Ti₃NbFe₈Sn₄ [Pm3̄m, no. 221], double counting: fixed, bands: r2scan, kelvin: 600 by r²SCAN+DMFT at 600 K with a fixed double counting → spectral weight on magnetic ions normalised to the total at the poorer edge of the DMFT energy gap, assigned 0 if there is no gap or a broad band sets it 0.00 %
Na₃Co₄Sn₁₃ [Pm3̄n, no. 223], double counting: fixed, bands: pbesol, kelvin: 600 by PBEsol+DMFT at 600 K with a fixed double counting → spectral weight on magnetic ions normalised to the total at the poorer edge of the DMFT energy gap, assigned 0 if there is no gap or a broad band sets it 0.00 %
MoMnRh₆ [P6̄m2, no. 187], double counting: fixed, bands: r2scan, kelvin: 600 by r²SCAN+DMFT at 600 K with a fixed double counting → spectral weight on magnetic ions normalised to the total at the poorer edge of the DMFT energy gap, assigned 0 if there is no gap or a broad band sets it 0.00 %
Nb₅Ga₃ [I4/mcm, no. 140], double counting: fixed, bands: pbesol, kelvin: 600 by PBEsol+DMFT at 600 K with a fixed double counting → spectral weight on magnetic ions normalised to the total at the poorer edge of the DMFT energy gap, assigned 0 if there is no gap or a broad band sets it 0.00 %